Simulation summary

At the rVV10 level, CdPbSe2 (P4mm, no. 99) shows a ΔEf of -0.3 eV per atom. At the CHGNet 0.3.0 (machine-learned potential) level, Ga2AlAs3 (Imm2, no. 44) (+1.6% equibiaxial strain in (001), other strain components zero) (remark: without LO-TO splitting) shows a highest Γ-point phonon frequency of 202 cm-1.